crystal; functional; remark; diffusion barrier of the Ag interstitial or interstitialcy along [-111] [eV]; diffusion barrier of the Ag interstitial or interstitialcy along [1-45] [eV]
Ag solute diffusion along the fcc-Au Σ7 (321)/[-111] symmetric tilt GB; r²SCAN; "this method missed its lab check; may depend on the cell's width"; 0.53; 0.55